First-principles data

TiVN (P3m1, #156)
functional: HSE06
calculated Eg: 0.00 eV

ZrCoNi5Si6 (Cmm2, #35)
functional: LAK
calculated Eg: 0.00 eV

(010)-oriented Sr3In4Al2 surface (C2/m, #12), thickness t = 9.7 Å
functional: HISS
calculated Eg: 0.00 eV

(001)-oriented CsAuSe2S surface (C2/c, #15), thickness t = 7.0 Å
functional: optB88-vdW
calculated Eg: 1.68 eV

(100)-oriented SrCuZnGe2 surface (P4/nmm, #129), thickness t = 8.6 Å
functional: r2SCAN+SOC
calculated Eg: 0.00 eV

BaMnN3, thin film exposing the (100) face, thickness: approx. 8 Å, indexing: ordered cell
functional: HISS
calculated Eg: 0.00 eV

(100)-oriented SrAg4 surface (I4/mmm, #139), thickness t = 8.6 Å
functional: v2-sregTM
calculated Eg: 0.00 eV

(100)-oriented BaPd2Sn2 surface (P4/nmm, #129), thickness t = 9.5 Å
functional: HISS+SOC
calculated Eg: 0.00 eV